Calculated properties

[hybrid DFT (HSE06)] CsRbY2Se4 [P-6m2], (11-20) surface, 10.4 Å film: electron affinity (EA) = 1.86 eV
[hybrid DFT (HSE06)] Pt9AuCu2 [P4/mmm], neutral Au vacancy, 48-atom cell: N(E) within ~0.4 eV of E_F = 0.614 states/eV per atom
[rSCAN] tetragonal Pt₁₂Rh₂Ir [I4/m]: N(E) within ~0.4 eV of E_F = 1.493 states/eV per atom
[DFT (LDA)] monoclinic Ti₈C₃N₂ [C2/m], neutral carbon vacancy (site 1 of 2), supercell of 26 atoms: N(E) within ~0.4 eV of E_F = 0.616 states/eV per atom